According to r2SCAN+rVV10//rev-vdW-DF2, the reaction Ir(CH2CHCHCH2)(Cp)* + O* → Ir(cyclo[CCHCHCHCH])(CH2CHCHCH2)* + OH* on Ir(111) (remark: this method puts whole depositions too far uphill) has a reaction energy with each species adsorbed separately of -3.28 eV.

According to r2SCAN, an O atom (bonded to 3 Ga; 3.75 Å from the defect) at interstitial H (charge -1; as H on metal; nearest metals Ga at 1.6 Å, Ga at 2.1 Å, Ga at 2.8 Å, Ga at 2.8 Å and Ga at 3.5 Å) in amorphous form of Ga2O3 (remark: such values missed their lab check; a learned potential made the glass; usually not the lowest form at this charge) has a ¹⁷O quadrupolar coupling constant C_Q of 5.80 MHz and a quadrupole asymmetry parameter η of 0.35.

At the PBE0-D3(BJ) level, the gas-phase reaction RuCp(allyl)(CO) → RuCp(CO) + allyl (remark: not checked against measurements) shows an enthalpy of bond dissociation at 298 K of 348.5 kJ mol⁻¹ and an entropy of reaction, ΔS_rxn (T = 298 K, P = 1 bar) of 208 J/(mol K).

According to r2SCAN, O at the (20-21)[1-210] symmetric tilt grain boundary in hcp Ru (one solute atom per 0.72 nm²) (remark: not checked against measurements; the host has moments that may be an artifact) has an energy to move an interstitial solute from bulk Ru to the free surface, solute as found on cleavage (negative if bound) of -4.11 eV.

According to rev-vdW-DF2, Ag single atom + V_S(top) in free-standing 1H-TaS2 monolayer (adsorbed from below) has a q_Bader(Ag) of 0.46 e, a μ_Ag (Hirshfeld) of 0.00 μB, a N↑ − N↓ of 0 μB, a nearest-neighbor Ag–S distance of 2.54 Å and a nearest-neighbor Ag–Ta distance of 2.98 Å.

At the r2SCAN+rVV10 level, the reaction Hf-O + H2 → Hf-H + H-O of one molecule with one Hf-O bond in amorphous HfO2 network (TS, one site selected for low E_TS: d(Hf–O) = 2.35 Å, CN(attacked Hf) = 6 O, CN(leaving O) = 3 Hf, angles to the bond 101° and 139°) (remark: a learned potential made the glass) shows an imaginary vibrational frequency with the remaining glass atoms frozen of 586 cm-1, an internuclear distance r between the attacked hafnium and the leaving oxygen of 2.66 Å, a distance from the molecule-derived attacking H to the attacked Hf site of 2.25 Å, a distance between the molecule's attacking and transferred hydrogen atoms of 1.00 Å and a distance between the leaving O and the transferred H of 1.23 Å.

At the DD-PBE0 on HSE06 geometries level, a vacancy of O next to a vacancy of O in monoclinic ZrO2 [P21/c] (charge +1, spin 1/2, on the O site with 4 Zr at a mean 2.21 Å and the O site with 3 Zr at a mean 2.09 Å, about C1 symmetry, nucleus: Zr with 6 O at 2.05 to 2.18 Å, 4.14 Å from the atom with the most spin) (remark: hardly checked against measurements for such a metal; the orbital term is left out, and may be large; the isotropic part lacks core polarization) shows a ⁹¹Zr dipolar hyperfine term T (A∥ = a_iso + 2T) of -8.88 MHz.

According to HSE06 ΔSCF on r2SCAN+rVV10 geometries, a C atom (bonded to 3 H and Al; one of 2 alike) of intact adsorbed AlMe2(OiPr) on Si(100)-(2×1), with one OH and one H on each dimer, and every OH on the same side of the row (coverage 0.85 per nm²) (remark: not checked against measurements) has a C 1s core-electron binding energy shift (ΔCEBE) relative to C attached to 3 H and Al in an isolated (CH3)2AlOCH(CH3)2 molecule of -2.38 eV.